First-principles data

crystal & symmetry & theory & remark & result \\
\hline
In3BP4 & Pmm2 & DFT-PBEsol & - & harmonic average of the effective mass of holes over crystal directions 0.142 m_0; Hill shear modulus 39.29 GPa; E_VRH 100.8 GPa; Poisson's ratio from the Hill-averaged bulk and shear moduli 0.283; speed of sound (longitudinal, polycrystalline) 5.265 km/s \\
Sn3Mg3Se5Te & P3m1 & DFT-PBEsol & - & harmonic average of the effective mass of holes over crystal directions 1.045 m_0 \\
Ag2GeTe3 & Cmc21 & hybrid DFT (HSE06) & - & harmonic average of the effective mass of holes over crystal directions 0.252 m_0 \\
Ag2Cl6GePb & R3 & DFT-PBEsol & doubtful: two programs disagree under PBEsol & harmonic average of the effective mass of holes over crystal directions 2.027 m_0 \\
Al2N6Sc3Y & P2/m & rVV10 & - & harmonic average of the effective mass of holes over crystal directions 0.326 m_0 \\
HgIn2Te3Se & Cm & DFT-PBEsol & - & harmonic average of the effective mass of holes over crystal directions 0.487 m_0; Hill shear modulus 14.32 GPa; E_VRH 36.97 GPa; frequency of the highest optical mode at Γ in the computed cell 188.9 cm^-1; mixing energy relative to HgIn2Se4 and HgIn2Te4 in the P-42m structure 6.069 meV/atom; Poisson's ratio from the Hill-averaged bulk and shear moduli 0.291 \\
GaGeKSe4 & I-4 & AK13 & doubtful & harmonic average of the effective mass of holes over crystal directions 1.952 m_0 \\
AlCd2NO2 & Cmc2_1 & r²SCAN+D3(BJ) & doubtful & harmonic average of the effective mass of holes over crystal directions 2.584 m_0 \\
HgMn3S2Te2 & Cm & HISS & - & harmonic average of the effective mass of holes over crystal directions 0.308 m_0; largest on-site spin moment 4.608 Bohr magnetons \\
CdSSe3Zn3 & Cm & DFT (r2SCAN) & - & harmonic average of the effective mass of holes over crystal directions 0.324 m_0 \\
AsCaK & P4/nmm & DFT-PBEsol & doubtful & harmonic average of the effective mass of holes over crystal directions 1.649 m_0 \\
CsHSe & P2_1/m & DFT-PBEsol & - & harmonic average of the effective mass of holes over crystal directions 0.908 m_0 \\
LuO4Sb & Cmmm & DFT (r2SCAN) & doubtful & harmonic average of the effective mass of holes over crystal directions 1.198 m_0 \\
Cd5OS4 & I-4m2 & DFT-PBEsol & - & harmonic average of the effective mass of holes over crystal directions 0.244 m_0; Hill shear modulus 16.54 GPa; E_VRH 45.88 GPa; elastic stiffness constant C11 101.8 GPa; elastic stiffness constant C12 48.46 GPa \\
La3Tl3S3TeSe2 & Cm & DFT-PBEsol & - & harmonic average of the effective mass of holes over crystal directions 0.389 m_0; Hill shear modulus 18.87 GPa; E_VRH 48.58 GPa; frequency of the highest optical mode at Γ in the computed cell 223.5 cm^-1; mixing energy relative to LaTlSSe and LaTlSTe in the R3m structure 3.420 meV/atom; Poisson's ratio from the Hill-averaged bulk and shear moduli 0.287 \\
CaClMgP & R-3m & rVV10 & - & harmonic average of the effective mass of holes over crystal directions 0.626 m_0; Hill shear modulus 22.25 GPa; E_VRH 55.38 GPa; elastic stiffness constant C11 87.85 GPa; elastic stiffness constant C12 32.64 GPa \\